{"compound": "LaZn3Si", "space_group": "I4mm, #107", "system": "(1 0 0) face, 6.2-Å-thick slab", "method": "BEEF-vdW", "remark": "doubtful: it includes the strain energy of another functional's geometry", "specific surface energy [J/m²]": 1.15}
{"compound": "α-PbO2-type tin(IV) oxide", "space_group": "Pbcn, #60", "system": "(1 1 0) face, 7.3-Å-thick slab", "method": "DFT-LDA", "remark": "doubtful: it includes the strain energy of another functional's geometry", "specific surface energy [J/m²]": 1.50}